Q: What does r²SCAN+rVV10 give for monoclinic K$_2$Au$_2$NpSe$_4$ (C2/m, No. 12)?
A: The hole mass (along b) is 0.34 m_e, the hole mass (at 2° from [10−1]) is 5.8 m_e and the hole mass (at 24° from the normal to the ab plane) is 12 m_e.

Task: estimate the r²SCAN result for trigonal HfZr$_3$C$_2$Te$_2$ (P3m1, No. 156).
Answer: interband ε2 (0.5 eV) 44, interband ε2 (0.75 eV) 35, interband ε2 (1 eV) 29, interband ε2 (1.25 eV) 25, interband ε2 (1.5 eV) 21 and interband ε2 (2 eV) 13